Crystal; Space group; Case; Functional; Remark; Substitution energy [eV]
Re2B; I4/mcm, no. 140; Fe-on-Re substitution (Fe_Re), 1 of 16 replaced; GGA-PBEsol; doubtful: it includes the strain energy of another functional's geometry; -0.03